Simulation summary

With r²SCAN+rVV10, we obtain for a CuInP2S6-type monolayer of CuGaP2S6 (in a form with the mobile ion in the middle plane, moved towards the other metal, on the polar form's lattice) (remark: not checked against measurements) an energy relative to the polar form of 216.85 meV per 10-atom cell.